Crystal	Case	Theory	Remark	Result
interstitial O in amorphous In-Zn oxide (In:Zn = 1:2)	Fermi level at the conduction band minimum, against ½O2	r²SCAN	a learned potential made the glass; not checked against measurements, and a related check on crystals missed	root-mean-square deviation of the formation energy from its site average, charge -2 0.35 eV
V_O defect in amorphous In-Hf-Zn oxide, In/Hf/Zn = 3/1/2	EF = E_CBM, μ = ½E(O₂)	HSE06 (relaxed in HSE06)	a learned potential made the glass; not checked against measurements; some of its traps are shallow in r2SCAN, and may ionise in a larger cell; at some sites another trap is over 1 eV lower	root-mean-square deviation of the formation energy from its site average, charge 0 0.73 eV
a-Ga-Sn-O (Ga:Sn = 1:1) containing an H_i defect	EF = E_CBM, μ = ½E(H₂)	r²SCAN	a learned potential made the glass; not checked against measurements; some of its traps are shallow in r2SCAN, and may ionise in a larger cell	root-mean-square deviation of the formation energy from its site average, charge -1 0.44 eV
an O vacancy holding one H in amorphous Al-Sn-Zn oxide (Al:Sn:Zn = 1:2:4)	Fermi level at the conduction band minimum, against ½O2 and ½H2	DD-PBE0	a learned potential made the glass; not checked against measurements; some of its traps are shallow in r2SCAN, and may ionise in a larger cell; at some sites another trap is over 1 eV lower	root-mean-square deviation of the formation energy from its site average, charge -1 0.62 eV
O-vacancy defect in an a-Sn-Zn-O film composition of Sn:Zn = 1:1 (atomic)	EF = E_CBM, μ = ½E(O₂)	r²SCAN	a learned potential made the glass; not checked against measurements	root-mean-square deviation of the formation energy from its site average, charge +2 0.69 eV
a-In-Ga-O (In:Ga = 1:1) containing an F_i defect	EF = E_CBM, μ = ½E(F₂)	HISS	a learned potential made the glass; not checked against measurements	root-mean-square deviation of the formation energy from its site average, charge -1 0.24 eV
Cl_O in amorphous In-Ga oxide (In:Ga = 1:5)	EF = CBM, chemical-potential references ½Cl₂, ½O₂	r²SCAN	a learned potential made the glass; not checked against measurements; some of its traps are shallow in r2SCAN, and may ionise in a larger cell	root-mean-square deviation of the formation energy from its site average, charge -1 0.59 eV
F_O in amorphous In-Zn oxide (In:Zn = 1:5)	EF = CBM, chemical-potential references ½F₂, ½O₂	HSE06	a learned potential made the glass; not checked against measurements	root-mean-square deviation of the formation energy from its site average, charge +1 0.43 eV
a-Ga-Zn-O (Ga:Zn = 5:1) containing an O_i defect	EF = E_CBM, μ = ½E(O₂)	r²SCAN	a learned potential made the glass; not checked against measurements, and a related check on crystals missed	root-mean-square deviation of the formation energy from its site average, charge 0 0.23 eV; root-mean-square deviation of the formation energy from its site average, charge -2 0.36 eV